Simulation summary

When INT1 for the aqueous OH⁻ cleavage of Si-Si in Si(SiH3)3-SiH3 (cluster model of silicon) (3 further explicit waters, etchant at 1 mol/L, associative path; at this point: adduct) is calculated with ωB97M-V/SMD//B3LYP-D4, the WBI of the Si–Si bond to the leaving group is 0.49, the partial charge on the central Si from IAO population analysis is 0.31 e, the leaving-silicon IAO charge is -0.02 e and the Wiberg bond index (WBI) for the new Si-O bond is 0.45. When an O atom (bonded to 1 In and 2 Ga; 3.03 Å from the defect) at interstitial H (charge -1; as H on metal; nearest metals Zn at 1.6 Å, Zn at 1.8 Å, In at 2.6 Å, Ga at 3.1 Å and Ga at 3.4 Å) in amorphous In-Ga-Zn oxide (In:Ga:Zn = 2:3:1) is calculated with r2SCAN meta-GGA (remark: not checked against measurements; a learned potential made the glass; usually not the lowest form at this charge; includes a lasting rearrangement of the glass; without the cell's charged background, about 0.2 eV higher per unit of positive charge; with the core hole its sign may differ), the initial-state O 1s core-level binding energy shift relative to the O average in the defect-free film is 0.05 eV and the initial-state O 1s core-level binding energy shift relative to the same atom in the defect-free structure is -0.01 eV. When C on O's site next to N on O's site in HfO2 (Pca21) (charge 0, spin 1/2, on the O site with 4 Hf at a mean 2.18 Å and the O site with 4 Hf at a mean 2.18 Å, about C1 symmetry, nucleus: N with 1 C at 1.45 Å and 4 Hf at 2.13 to 2.53 Å, part of the defect, 1.45 Å from the atom with the most spin) is calculated with r²SCAN on HSE06 geometries (remark: the electron may be partly the host's own; in a test radical the isotropic part was over 25% off the all-electron value), the isotropic part of the nitrogen-14 hyperfine tensor is 8.28 MHz and the ¹⁴N anisotropic hyperfine constant b (A∥ = a + 2b) is 7.08 MHz. We ran r2SCAN meta-GGA on an O atom (bonded to 4 In at 2.07 to 2.30 Å) (the lower in coupling of 2 such) in amorphous In2O3 (defect-free, quenched sample 5) (remark: such values missed their lab check; a learned potential made the glass) and found that its C_Q(¹⁷O) is -3.07 MHz and its quadrupolar asymmetry parameter ηQ is 0.69. We ran HSE06 hybrid DFT on an aluminum substitutional on silicon neighboring an yttrium substitutional on hafnium in HfSiO4 (I41/amd) (charge -1, spin 1/2, about Cs symmetry, nucleus: Hf with 8 O at 2.11 to 2.27 Å, 4.27 Å from the atom with the most spin) (remark: the isotropic part lacks core polarization) and found that its principal component of A(¹⁷⁷Hf) with the smallest absolute value is -0.89 MHz, its ¹⁷⁷Hf HFC principal value Aii (second largest in magnitude) is -1.19 MHz and its largest-magnitude principal value of the ¹⁷⁷Hf hyperfine tensor is -1.30 MHz. When the silyl-transfer reaction IrCl(CO)3 + SiH2Cl2 → Ir(SiHCl2)(CO)3 + HCl in the gas phase is calculated with transition-state theory with Eckart tunneling on r²SCAN-D4//ωB97X-D3(BJ) (remark: not checked against measurements), the decadic logarithm of the reaction rate constant in cm³ per molecule per second at 100 °C in the high-pressure limit is -19.5, the decadic logarithm of the reaction rate constant in cm³ per molecule per second at 200 °C in the high-pressure limit is -18.5, the decadic logarithm of the reaction rate constant in cm³ per molecule per second at 300 °C in the high-pressure limit is -17.8 and the decadic logarithm of the reaction rate constant in cm³ per molecule per second at 400 °C in the high-pressure limit is -17.4. We ran HSE06-D3(BJ)//r²SCAN+rVV10 with a CCSD(T) cluster correction on the etch step (*Si)Si(OH)3 + HF(g) → *SiH + SiF(OH)3(g) (HF breaking the last Si-Si back bond; once the site has reacted with 2 H2O) on Si(110), with one H on each top Si atom (1.25 nm² cell) (remark: r2SCAN+rVV10 missed its lab check on barriers; may include the relief of strain in an etched pit) and found that its Ea,rev (from adsorbed products) is 4.62 eV. We ran r2SCAN meta-GGA on a strontium substitutional on hafnium neighboring an yttrium substitutional on zirconium in HfZrO4 (Pc) (polar orthorhombic phase, Hf and Zr in alternate (001) planes, charge -1) (remark: such values missed their lab check) and found that its O 1s XPS binding energy shift from the pristine host (initial-state approximation, one atom 1.6 Å away from the defect center) is 2.68 eV, its O 1s XPS binding energy shift from the pristine host (initial-state approximation, one atom 2.0 Å away from the defect center) is -0.56 eV, its O 1s XPS binding energy shift from the pristine host (initial-state approximation, one atom 2.2 Å away from the defect center) is -0.50 eV, its O 1s XPS binding energy shift from the pristine host (initial-state approximation, one atom 2.7 Å away from the defect center) is -0.52 eV, its initial-state O 1s core-level binding-energy shift relative to the perfect crystal (single atom 2.8 Å from the defect center, lower value of the 2 inequivalent sites at that distance) is -0.46 eV and its initial-state ΔEB(O 1s) w.r.t. perfect crystal (one atom at r = 2.8 Å from defect center, higher-valued of 2 site types at this r) is 2.35 eV.